Simulation summary

Formula  Symmetry  Method  Magnetization M [μ_B/atom]
NiCeSi₂  Cmcm, no. 63  DFT-r2SCAN  0.00
V3Ir4Zn  P4/mmm  DFT-r2SCAN  0.00
NpSrTlBr₆  P-31c, no. 163  r²SCAN+U  0.44
ReK₂Br₄Cl₂  C2/m, no. 12  r²SCAN+rVV10  0.00
Al₉Co₄Sc₁₁  Cmmm, no. 65  DFT-r2SCAN  0.00
UCuCl₆  C2/m, no. 12  r²SCAN+U+rVV10  0.12
Cr₈Fe₃CuS₁₆  R3m, no. 160  DFT-r2SCAN  0.39
AlCrIr₂  I4/mmm, no. 139  DFT-r2SCAN  0.00